First-principles data

Within hybrid DFT (HSE06), Cs6Na3Ir3O2Cl16 (P-1) (large pair separation) is found to have a calculated largest energy gap near the Fermi level of 2.141 eV, a calculated energy of the lowest unoccupied state relative to the highest occupied state of 2.141 eV, a total magnetization of the cell of 2 μB, a largest single-site spin moment (m_max) of 0.545 μB and a pair interaction energy E_int (negative values indicate attraction) of -0.050 eV.
Within vdW-DF3-opt2, LaYSc2Pt4 (P4/mmm) is found to have a N(E) within ~0.4 eV of EF of 0.689 states/eV per atom.
A neutral Ge vacancy (VGe) in MgSc2Ge2 (P4/mbm) (periodic cell with 30 atoms) was studied in r²SCAN+SOC, where its N(E) within ~0.4 eV of EF equals 0.386 states/eV per atom.
Cu-site Ag (AgCu) in Pd5AuCu2 (I4/mmm) (1 in every 8 substituted) was studied in DFT (r2SCAN), where its substitution energy equals 0.1 eV.